Compound & Space group & Case & Method & Result \\
\hline
β-Si3N4(0001) covered with NH2 (6.0 nm⁻²) and NH (6.0 nm⁻²) & - & band of the Si-N stretch of NH bonded to Hf and Si (one mode per cell) at the reacting site before the step N-Hf(NH2)(NEtMe)2* + NH3 → N-Hf(NH2)2(NEtMe)* + HNEtMe (earlier: Hf(NEtMe)4 binds at N-H and loses NEtMe as HNEtMe, then NH3 replaces the grafted group's NEtMe with NH2, releasing HNEtMe), in-plane cell area of 1.5 nm² & GGA-PBEsol & mean length of the stretching bonds 1.713 Å \\
ordered GeSe0.75S0.25 & P-1 & O at the S position (O_S), alloy with an ordered atomic arrangement & HSE & only stable charge 0.00 e \\